First-principles data

AgRb$_{2}$Cl$_{3}$(001) surface [Pnma], terminated by Ag over Cl, from the bulk band edges | HSE06 | ionization potential: 7.10 eV
FePS [P2$_{1}$/c], Fe vacancy defect, under the most favorable growth conditions for the defect | r2SCAN with HSE06 band edges (remark: further charges may be stable) | formation energy with Fermi level at valence band top (charge +4): 1.86 eV | formation energy with Fermi level at valence band top (charge +3): 1.09 eV | formation energy with Fermi level at valence band top (charge +2): 1.46 eV | formation energy with Fermi level at valence band top (charge +1): 2.09 eV | formation energy with Fermi level at valence band top (charge 0): 3.06 eV
Zn$_{3}$CaO$_{4}$ [Cm], Zn vacancy defect, 2a (0.24, 0, 0.89) | r2SCAN with HSE06 band edges (remark: further charges may be stable) | zero phonon line (electron capture at charge -1): 1.36 eV | relaxation energy (electron capture at charge -1): 0.62 eV | mean phonon energy (electron capture at charge -1): 51 meV | lower bound on the Huang Rhys factor (electron capture at charge -1): 12.2 | classical barrier to nonradiative capture (electron capture at charge -1): 0.22 eV | emission peak if radiative (electron capture at charge -1): 0.73 eV
TiPr$_{2}$O$_{5}$(110) surface [Pnma], terminated by 2 O (out of 3 O) over O (out of 3 O) and Ti | r²SCAN (remark: 4f levels left out) | computed gap at face: 3.87 eV
SrGe(PO4)2 [C2/m], (11-2) surface, ending in O over O and 2 O | r²SCAN | filled surface states above valence top: 0.56 eV | empty surface states below conduction bottom: 0.29 eV | tensile surface stress averaged over directions: 1.5 N/m
A15 PtNb$_{3}$(100) surface, terminated by a half-occupied layer of Nb over Nb$_{2}$Pt | r²SCAN | outer atoms move out from slab middle (Nb): -0.20 Å
theta-Al$_{2}$O$_{3}$, complex of a H interstitial defect and a F atom occupying an O lattice site | r²SCAN | binding energy (positive if they attract) (F_O(+1) + H_i(+1) → F_O–H_i(+2)): -0.48 eV | binding energy (positive if they attract) (F_O(+1) + H_i(-1) → F_O–H_i(0)): 0.96 eV | binding energy (positive if they attract) (F_O(-1) + H_i(-1) → F_O–H_i(-2)): 0.05 eV
HfZrO4 [Pc], La on Hf's site next to La on Hf's site, an ordered alloy | r²SCAN (remark: La_Hf–La_Hf(-2) can rearrange into a lower defect; La_Hf–La_Hf can rearrange into a lower defect) | metastable transition level above valence band (-1/-2): 0.31 eV